151Eu Mössbauer spectroscopy of K5Eu2Si4O13F (P21/m) was studied in DFT-r2SCAN, where its mean isomer shift against EuF3 equals 2.2 mm/s.

Within DFT-r2SCAN, 151Eu Mössbauer spectroscopy of Eu2SiS4 (europium thiosilicate) (P21/m) is found to have a mean isomer shift against EuF3 of -13.4 mm/s.

151Eu Mössbauer spectroscopy of NaEu2Te3 (C2/c) was studied in r²SCAN+rVV10, where its mean isomer shift against EuF3 equals -7.5 mm/s.